Simulation summary

We ran r2SCAN on the tetragonal intermetallic AuAg4Zn4(110) surface (I4/mmm) (12.4 Å thick film) and found that its computed band gap is 0.00 eV.
When rhombohedral Ba3Ca3As4P2 (R32) is calculated with r2SCAN+rVV10, the computed band gap is 0.30 eV.
When monoclinic cobalt rhodium arsenide CoRhAs2 (P21/m) is calculated with r2SCAN-L, the computed band gap is 0.00 eV.
When monoclinic intermetallic Sr4Al3In (Pm) is calculated with HSE06, the computed band gap is 0.00 eV.
We ran LDA on the monoclinic InAl2NAs2(010) surface (Cm) (5.6 Å thick film) and found that its computed band gap is 0.59 eV.
We ran HSE06 on tetragonal intermetallic Ag3Cu7 (P4/mmm) and found that its computed band gap is 0.00 eV.
We ran PBEsol on monoclinic cadmium metatantalate (CdTa2O6) (C2/m) and found that its computed band gap is 3.66 eV.
We ran HISS on a (100) film of YPd2Au8 (about 7 Å thick (on the ordered crystal's own axes), with Ag for the outermost Au) and found that its computed band gap is 0.00 eV.
When the (010) surface of ScIn3S6 (P21/m) (5.7 Å film) is calculated with r2SCAN+D3(BJ)-ATM, the computed band gap is 1.52 eV.
We ran HSE06 on the orthorhombic intermetallic TaNb2Ru5(100) surface (Pbam) (5.4 Å thick film) and found that its computed band gap is 0.00 eV.
We ran HSE06 on the tetragonal intermetallic NbV4Mn5(101) surface (P4/mmm) (8.5 Å thick film) and found that its computed band gap is 0.00 eV.
We ran PBEsol on the tetragonal intermetallic Ta4WMo5(110) surface (P4/mmm) (9.0 Å thick film) and found that its computed band gap is 0.00 eV.
When tetragonal MgTl2SiSe4 (I-42m) is calculated with HSE06, the computed band gap is 1.24 eV.
We ran r2SCAN on monoclinic cesium rubidium cadmium phosphide CsRbCd2P2 (C2/m) and found that its computed band gap is 0.65 eV.
We ran r2SCAN on orthorhombic intermetallic Ti3Rh (Cmcm) and found that its computed band gap is 0.00 eV.
When the rhombohedral intermetallic BaPtAl2(11-20) surface (R3m) (4.4 Å thick film) is calculated with optB88-vdW, the computed band gap is 0.00 eV.